compound  system  theory  remark  ¹⁷O quadrupolar coupling constant C_Q [MHz]
amorphous oxide with a metal composition of In:Ga:Zn = 4:1:1  O atom (bonded to 1 In, 1 Ga and 1 Zn; 2.80 Å from the defect) at an O vacancy holding two H (charge +2; as one H on metal and a hydroxyl; the missing O was bonded to 4 In; nearest metals In at 2.1 Å, In at 2.3 Å, In at 2.5 Å, In at 2.6 Å and Ga at 3.3 Å)  LAK on r2SCAN geometries  such values missed their lab check; a learned potential made the glass  4.30
amorphous oxide with a metal composition of In:Ga:Zn = 1:2:1  O atom (bonded to 2 In and 2 Zn; 2.99 Å from the defect) at an O vacancy holding one H (charge +1; as H on metal; the missing O was bonded to 2 Ga and 1 Zn; nearest metals Ga at 1.7 Å, Zn at 2.2 Å, Ga at 2.9 Å, Ga at 3.0 Å and Zn at 3.3 Å)  LAK on r2SCAN geometries  such values missed their lab check; a learned potential made the glass; includes a lasting rearrangement of the glass; the sign means little, as η is near 1  1.61
a-Ga-Zn-O (cation ratio Ga:Zn = 1:1)  O atom (bonded to 3 Zn; 3.81 Å from the defect) at an O vacancy holding two H (charge +2; as one H on metal and a hydroxyl; the missing O was bonded to 2 Ga and 1 Zn; nearest metals Ga at 1.8 Å, Zn at 2.2 Å, Ga at 2.9 Å, Zn at 3.1 Å and Ga at 3.2 Å)  LAK on r2SCAN geometries  such values missed their lab check; a learned potential made the glass  3.02
amorphous oxide with a metal composition of In:Ga:Zn = 10:1:1  O atom (bonded to 1 In, 1 Ga and 1 Zn; 3.42 Å from the defect) at interstitial H (charge -1; as H on metal; nearest metals In at 1.8 Å, Zn at 2.2 Å, In at 2.8 Å, In at 3.2 Å and In at 3.2 Å)  HSE06 on r2SCAN geometries  such values missed their lab check; a learned potential made the glass; usually not the lowest form at this charge; includes a lasting rearrangement of the glass  5.05